First-principles data

Compound, Space group, System, Theory, Remark, Surface energy per unit area [J m⁻²]
Rb3OI (11-20) surface, P6_3/mmc, 15.4 Å film, r2SCAN meta-GGA, -, 0.1
Mo8Cr (110) surface, I4/mmm, 13.1 Å film, MS1, doubtful: it includes the strain energy of another functional's geometry, 3.0
V2WSi2 (100) surface, P4/mbm, 19.3 Å film, PET-OMAD-S (machine-learned potential), -, 2.6
CoSn4, P4/nbm, "(100) surface, 12.4 Å film", r2SCAN+rVV10, doubtful: it includes the strain energy of another functional's geometry, 1.0
YbAl2Si2 (11-20) surface, P-3m1, 16.5 Å film, PET-OMat-S (machine-learned potential), -, 1.0
BaAu2GaAl (100) surface, P4/nmm, 9.2 Å film, GGA-PBEsol, -, 0.8
Fe8Si (101) surface, I4/mmm, 9.3 Å film, HSE06 hybrid DFT, doubtful: it includes the strain energy of another functional's geometry, -0.1
Nb2W8Mo (001) surface, C2/m, 13.7 Å film, r2SCAN+SOC, doubtful: it includes the strain energy of another functional's geometry, 3.8
CaMgAgGa, F-43m, "(110) surface, 4.9 Å film", HSEsol, doubtful: it includes the strain energy of another functional's geometry, 0.7
VRuNiGa (100) surface, I-4m2, 7.6 Å film, r2SCAN+rVV10, -, 2.8
BaMnP2Se8 (11-20) surface, P-3, 9.1 Å film, WC, doubtful: it includes the strain energy of another functional's geometry, 0.3
In3B2PAs4 (010) surface, Imm2, 7.6 Å film, r2SCAN+D4, doubtful: it includes the strain energy of another functional's geometry, 0.6
Rh2Sn (110) surface, Pnma, 8.4 Å film, r2SCAN meta-GGA, -, 1.7
Mn3Fe4Co2Ni (110) surface, Pmmm, 6.0 Å film, MEAM (force field), -, 1.8
LaNiCuGa (11-20) surface, R3m, 10.5 Å film, PET-OMat-S (machine-learned potential), -, 1.1
MgTi2Mo (110) surface, P4/mmm, 6.8 Å film, r2SCAN+rVV10, doubtful: it includes the strain energy of another functional's geometry, 2.1